Crystal	Symmetry	Case	Method	Remark	Heat of formation [eV atom⁻¹]	measured
CsLiCu2Br4	I222	-	MS0	doubtful: it includes the strain energy of another functional's geometry	-1.09	-
Pd8AuZn2	C2/m	-	HSE06	doubtful: it includes the strain energy of another functional's geometry	-0.37	-
monoclinic Sr2NbSbO7	Cm	-	SevenNet-l3i5 (machine-learned potential)	-	-2.45	-
monoclinic Zr6B2CS3	C2/m	-	PBEsol	-	-1.32	-
triclinic Hf2Nb2Se3STe4	P1	-	vdW-DF3-opt1	doubtful: it includes the strain energy of another functional's geometry	-0.87	-
cubic Ba3Ta4O12	Im-3m	-	LDA	doubtful: it includes the strain energy of another functional's geometry	-3.55	-
orthorhombic Fe6AlSi5	Immm	-	HSE06	doubtful: it includes the strain energy of another functional's geometry	-0.02	-
β-ZnP2	P21/c	-	HSE06	doubtful: it includes the strain energy of another functional's geometry	-0.31	ZnP2 (phase not stated): formation enthalpy = -101.7 kJ/mol (298 K)
monoclinic Ca2IrGaO6	C2/m	-	rMS-RPBEl	doubtful: it includes the strain energy of another functional's geometry	-1.72	-
hexagonal Ba3Sr3Ca	P63/m	-	vdW-DF-cx	doubtful: it includes the strain energy of another functional's geometry	0.16	-
tetragonal SiGe4C3	I-42m	-	r2SCAN	-	0.47	-
tetragonal Ta4Nb5	I4/mmm	-	PBEsol	-	0.00	-
triclinic Na4In4As3P	P1	-	HSE06	-	-0.42	-
monoclinic Al3Ga5As7Sb	Pm	-	r2SCAN	-	-0.45	-
orthorhombic lanthanum indate	Pnma	-	TM	doubtful: it includes the strain energy of another functional's geometry	-2.67	-
monoclinic ZrTeS4	P2/m	sheet, layer count 1	MACE-MPA-0+D3(BJ) (machine-learned potential)	-	-0.74	-
tetragonal FeRh3Al2	P4/mmm	-	HSE06	doubtful: it includes the strain energy of another functional's geometry	-1.09	-
trigonal BaLaNi2As2	P-3m1	-	r2SCAN	-	-1.02	-
LaCeInGe2	Cmmm	-	PBEsol	-	-0.71	-
monoclinic MgCdS2	Cm	-	PBEsol	-	-1.02	-
cubic titanium monoantimonide (TiSb)	P213	-	PET-MAD-S 1.6 (machine-learned potential)	-	-0.54	TiSb (P63/mmc): formation enthalpy = -140.6 kJ/mol (combustion calorimetry)
monoclinic FeNi5B4	C2/m	-	PBEsol	-	-0.23	-
tetragonal Sc2RuCo	P4/mmm	-	PET-OMat-S (machine-learned potential)	-	-0.44	-
monoclinic Zn6S2SeTe3	Cm	-	rSCAN	doubtful: it includes the strain energy of another functional's geometry	-0.71	-